When the etch step (*Si)(*SiH)2SiH + HF(g) → (*Si)(*SiH)2SiF + H2(g) (HF replacing H) on Si(110) surface with each topmost Si atom bonded to one H atom (1.25 nm² cell) is calculated with r2SCAN+rVV10, the transition-state shift in the cell's outward dipole moment, referenced to the surface before the step is -0.13 e Å, the Hirshfeld charge on the reacting Si atom at the transition state is 0.15 e, the Hirshfeld charge on the reacting F atom at the transition state is -0.19 e and the Δμ per cell along the outward normal (final minus initial surface, any gaseous product removed) is -0.10 e Å.
We ran r2SCAN+rVV10 on the reaction O-H* + TiI4 → O-TiI3* + HI (first ligand exchange) on α-cristobalite SiO₂(101) with a single-silanol surface concentration of 4.9 × 10¹⁴ cm⁻² (1.63 nm² cell) and found that its Δμ_z per cell (z outward, surface after the step minus surface before, any gaseous product removed) is 0.00 e Å.